1. C2H2 adsorbed on Al-terminated theta-CuAl2(001): RPBE//rev-vdW-DF2 (remark: the same calculation in rev-vdW-DF2 missed its lab check on binding energies) Gibbs adsorption energy within the harmonic approximation at 200 °C and 10 Pa -0.51 eV, Gibbs adsorption energy within the harmonic approximation at 300 °C and 10 Pa -0.26 eV, Gibbs adsorption energy within the harmonic approximation at 400 °C and 10 Pa 0.00 eV
2. wurtzite AlN (P63mc), N on Al's site, net spin 1 μB at charge +1 and 0 μB at charge 0: DD-r²SCAN configuration coordinate displacement ΔQ for the +1/0 transition 1.97 amu^½ Å, peak atomic displacement for the +1/0 charge-state pair 0.45 Å
3. low-density a-InGaZnO4 model with ρ = 5.24 g·cm⁻³, O atom (bonded to 1 In, 1 Ga and 1 Zn; 3.32 Å from the defect) at an O vacancy holding one H (charge -1; as H on metal; the missing O was bonded to 2 In and 2 Zn; nearest metals In at 1.7 Å, Zn at 1.8 Å, In at 2.1 Å, Zn at 2.3 Å and Ga at 3.4 Å): LAK on r²SCAN geometries (remark: such values missed their lab check; a learned potential made the glass; it may ionize in a larger cell; metals trap two of the electrons, and in HSE06 such forms are almost never as stable as charge +1) ¹⁷O quadrupolar coupling constant C_Q -4.46 MHz
4. amorphous SiO2 with 4.1 OH per nm², tricarbonyl(2,3-dimethylbutadiene)ruthenium adsorbed on a full inhibitor layer of trimethoxy(propyl)silane (bound by Si(nPr)(OMe)3 + H* → SiC5H13O2* + CH4O; 2.8 per nm²), 1.45 nm² cell: ωB97M-V//r²SCAN+rVV10 (remark: not checked against measurements; one patch of a glass that a learned potential made; the slab has a lower form) energy change on adsorption of the intact molecule (negative if bound) -0.67 eV
5. slab model of the orthorhombic Pca21 Hf0.5Zr0.5O2 (001) surface (free-standing, 6 cation layers), 1 O removed per 26 Å² on each side and 2 F added for each one removed, polar axis along [001], Hf and Zr on alternating planes, faces identified by the as-cut polarization: HSE06 on r²SCAN+rVV10 geometries (remark: not checked against measurements) energy of the parent bulk crystal relative to the bulk monoclinic (P21/c) phase 67.1 meV per cation
6. reaction Rh(EtCp)(chd)* + O* → Rh(cyclo[C(CHCH3)CHCHCHCH])(chd)* + OH* on Rh(111), chd: 1,3-cyclohexadiene: rev-vdW-DF2 r(C···H) of the scissile bond in the transition structure 1.47 Å, transition-state H–O distance for the bond being formed 1.12 Å, TS imaginary mode frequency with a frozen slab (absolute value) 784 1/cm, net Bader charge of the adsorbate at the transition state -0.45 e, zero-point energy contribution to the forward activation barrier -0.15 eV
7. reaction CHC* → CH* + C* on Si-terminated TiSi(210) (axes b < c < a): r²SCAN+rVV10//rev-vdW-DF2 (remark: not checked against measurements; the surface itself rearranges) surface reaction energy ΔE, each adsorbate in its own cell 0.63 eV
8. B3 AlP, F at the P position (F_P), RTA at 300 K, 1×10²⁰ cm⁻³ defects in the +2 charge state, F displaced from the lattice site on relaxation, without phonon–carrier scattering: HSE06 (partly with r²SCAN force constants) + T-matrix and Boltzmann transport (remark: the same calculation in r2SCAN missed its lab check on dopants that give free carriers; the defect's scattering is probably a little low) vibrational frequency below which modes carry 50% of the phonon heat flux 2.0 THz, phonon mean free path (MFP) at which cumulative κ reaches 50% of the total 290 nm
9. wurtzite-type Al0.67Sc0.33N with gallium substituted on 25% of the cation sites, zero stress, one Al20Sc16Ga12N48 special quasirandom structure (SQS): hybrid DFT (HSE06) static dielectric constant perpendicular to c at fixed strain 9.63, ε_33^S (static) 12.69
10. ruthenium (0001) surface with adsorbed CH3O, periodic surface cell of 1.02 square nanometres: rev-vdW-DF2 work function at a coverage of 1.0 per nm² 4.70 eV, mean net charge per adsorbate from Bader analysis, coverage 1.0 per nm² -0.46 e, work function at a coverage of 2.0 per nm² 4.25 eV, mean net charge per adsorbate from Bader analysis, coverage 2.0 per nm² -0.49 e, work function at a coverage of 3.9 per nm² 3.54 eV, mean net charge per adsorbate from Bader analysis, coverage 3.9 per nm² -0.51 e
11. W_2 cluster on the clean wurtzite ZnO(10-10) surface, lowest-energy geometry found, no chemical reaction with the support: rev-vdW-DF2 (remark: the same calculation in r2SCAN+rVV10 missed its lab check; rests on an intact structure that is metastable against reacting with the surface) E_b/n relative to isolated adatoms (positive = attractive) 2.07 eV, detachment energy of one atom to an isolated adatom 4.14 eV, per-atom energy with the bulk metal as zero 3.68 eV, average binding energy per atom of the supported cluster, free-atom reference (positive = bound) 5.05 eV
12. baddeleyite-type HfO2, Si–H defect pair (Si_Hf–H_i), charge +1, C1 symmetry, local vibrational mode: the 3rd highest of 6, mainly a stretch of O-Si: DFT (r2SCAN) (remark: its lab check passed, but had no case like this) harmonic vibrational frequency shift on substituting ³⁰Si for the defect's ²⁸Si -10.8 1/cm, harmonic isotopic shift on replacing ¹⁶O with ¹⁸O at a site 1.62 Å from the defect's Si -21.4 1/cm
13. gas-phase ligand-exchange reaction TiCl4 + Si2H6 → TiHCl3 + SiH3SiH2Cl: transition-state theory with Eckart tunneling on PBE0-D3(BJ)//ωB97X-D3(BJ) (remark: not checked against measurements) log₁₀ of the second-order rate constant (cm³ molecule⁻¹ s⁻¹) in the infinite-pressure limit at 100 °C -28.7, log₁₀ of the second-order rate constant (cm³ molecule⁻¹ s⁻¹) in the infinite-pressure limit at 200 °C -25.5, log₁₀ of the second-order rate constant (cm³ molecule⁻¹ s⁻¹) in the infinite-pressure limit at 300 °C -23.3, log₁₀ of the second-order rate constant (cm³ molecule⁻¹ s⁻¹) in the infinite-pressure limit at 400 °C -21.8
14. amorphous Ga-Zn oxide (Ga:Zn = 2:1), nearest metal to an H on metal at an O vacancy holding one H (charge -1; with two electrons trapped on metals): LAK ΔSCF on r²SCAN geometries (remark: not checked against measurements; a learned potential made the glass; most sites are probably less stable than at charge +1) 1σ of the Ga 2p CLS (N = 4 sites with Ga as that atom) 0.42 eV
15. bare Mo(110), reaction [C5H7O2]* + MoCl5 → Cl* + [C5H7O2]MoCl4* at a full inhibitor layer of acetylacetone (enol) (bound by Hacac → C5H7O2* + ½ H2; 3.3 per nm²), 1.54 nm² cell, gas at 10 Pa: transition-state theory on rev-vdW-DF2//r²SCAN+rVV10 (remark: not checked against measurements; each molecule is taken to wait as the bound ion; from a constrained structure, not a true saddle; with estimated vibrations) log10 of the reverse rate constant in s⁻¹ at 400 °C 4.5
16. SiH4 adsorbed on hydroxylated m-ZrO2(-111), 4.5 bridging OH nm⁻², molecular adsorption, coverage 0.75 nm⁻²: RPBE-D3//r²SCAN+rVV10 (remark: not checked against measurements; a bond of the surface opens) adsorption energy (negative if bound) -0.41 eV
17. the gas-phase dissociative electron attachment e⁻ + MoCl2(OEt) → MoCl(OEt) + Cl⁻: PBE0-D3(BJ)//ωB97X-D3(BJ) (remark: not checked against measurements) reaction threshold energy from thermochemistry at 0 K 0.70 eV
18. MgF2(110) surface, reaction Mg* + CO(g) → Mg(CO)* at a top Mg atom (originally bonded to 5 F), in-plane supercell area: 1.58 nm2: r²SCAN+rVV10 (remark: not checked against measurements) reaction energy of ligand uptake -0.57 eV
19. uncoated TiN(100) substrate, ordered monolayer of the phosphonic acid C6H7O3P (R-PO(OH)2 → RPO3* + H2, R = phenyl), molecular coverage 3.2 nm⁻², 2 per periodic cell: r²SCAN+rVV10 on rev-vdW-DF2 geometries (remark: this kind of calculation missed its lab check; such changes were mostly too negative) Φ_coated − Φ_uncoated 0.78 eV
20. Si on Mo's site in free-standing monolayer 2H-MoTe2: hybrid DFT (HSE06) (remark: such sites, shapes and spins missed their lab check) separation between the Si atom and its closest neighbour, Te, for q = +2 2.59 Å, Bader (QTAIM) charge of the Si atom, q = +2 0.54 e, separation between the Si atom and its closest neighbour, Te, for q = +1 2.57 Å, Bader (QTAIM) charge of the Si atom, q = +1 0.60 e, separation between the Si atom and its closest neighbour, Te, for q = 0 2.57 Å, Bader (QTAIM) charge of the Si atom, q = 0 0.58 e
21. gas-phase reaction Ge(NMe2)2 → GeH(NMe2) + MeN=CH2: ωB97M(2)//PBE0-D3(BJ) (remark: not checked against measurements) 298 K reaction enthalpy 140.1 kJ/mol
22. an isolated pair of neutral Cl and As atoms, lowest electronic state found, relative to the separate atoms: scalar-relativistic ωB97M-V (remark: not checked against measurements) V(r = 0.5 Å) 1107.0 eV, V(r = 0.6 Å) 605.2 eV, V(r = 0.7 Å) 354.7 eV, V(r = 0.8 Å) 222.8 eV, V(r = 0.9 Å) 146.0 eV, V(r = 1 Å) 96.76 eV
23. dissociative ionization of gas-phase InF(NH2) by electron impact to give In(NH2)⁺ + F + 2e⁻: PBE0-D3(BJ)//ωB97X-D3(BJ) (remark: not checked against measurements) reaction threshold energy from thermochemistry at 0 K 10.92 eV
24. amorphous In-Ga-Zn-O (In:Ga:Zn = 1:1:4), O atom (bonded to 2 In and 2 Zn; 2.70 Å from the defect) at interstitial H (charge -1; as H on metal; nearest metals Zn at 1.7 Å, In at 1.8 Å, Zn at 2.6 Å, Ga at 3.2 Å and Zn at 3.2 Å): LAK on r²SCAN geometries (remark: such values missed their lab check; a learned potential made the glass; usually not the lowest form at this charge) ¹⁷O quadrupolar coupling constant C_Q -2.61 MHz